First-principles data

Q: What does PBEsol give for Li3SbS4 (lithium thioantimonate) (space group P-43m, #215) ((001) in-plane biaxial strain of +1%, no out-of-plane cell relaxation) (remark: doubtful)?
A: The mean electronic relative permittivity is 4.645 and the long-wavelength refractive index (mean over directions) is 2.155.

Task: estimate the LDA result for CsLiGeF6 (space group P312, #149).
Answer: mean electronic relative permittivity 1.997, long-wavelength refractive index (mean over directions) 1.413 and birefringence (extraordinary less ordinary index) 0.015

Q: What does PBEsol give for RbKS5 (space group Cm, #8) (at the lattice parameters of RbKSe5) (remark: doubtful)?
A: The mean electronic relative permittivity is 4.773 and the long-wavelength refractive index (mean over directions) is 2.185.

Task: estimate the PBEsol result for Sr2Lu2Cu2Se3S3 (space group Cm, #8) (uniaxial strain ε = +1.5% along [010]) (remark: doubtful).
Answer: mean electronic relative permittivity 7.481 and long-wavelength refractive index (mean over directions) 2.735

Task: estimate the r2SCAN result for Sc4Se3STe2 (space group C2) (+2% biaxial strain in the (010) plane) (remark: doubtful).
Answer: mean electronic relative permittivity 9.174 and long-wavelength refractive index (mean over directions) 3.029

Task: estimate the PBEsol result for LaY3O4F4 (space group I4mm, #107).
Answer: mean electronic relative permittivity 3.518, long-wavelength refractive index (mean over directions) 1.876 and birefringence (extraordinary less ordinary index) -0.128

Q: What does PBEsol give for RbZnSb (space group P-6m2) (remark: doubtful)?
A: The mean electronic relative permittivity is 14.59 and the long-wavelength refractive index (mean over directions) is 3.819.

Q: What does r2SCAN+D3(BJ) give for CaZn3S4 (space group Amm2, #38)?
A: The mean electronic relative permittivity is 5.034 and the long-wavelength refractive index (mean over directions) is 2.244.